Compound & Space group & Functional & Incompressibility [GPa] \\
\hline
AgSn$_5$ & Cmmm, #65 & PET-OMat-S (machine-learned potential) & 51 \\
Y$_2$CuGe & Amm2, #38 & PET-OMAD-S (machine-learned potential) & 72 \\
NaLuBi$_2$O$_6$ & R3, #146 & SevenNet-0 (machine-learned potential) & 82 \\
Ti3Cu2Zn & P4/mmm & PET-OMat-S (machine-learned potential) & 116 \\
PdAl$_4$Si & P4/mmm, #123 & PET-OMat-S (machine-learned potential) & 91 \\
In2GaAsSb2 & Cm & DFT-PBEsol & 60 \\
MgY$_2$HfO$_6$ & R$\bar{3}$, #148 & DFT-PBEsol & 114 \\
Zn$_2$Hg$_2$SeS$_3$ & P1, #1 & SevenNet-0 (machine-learned potential) & 37 \\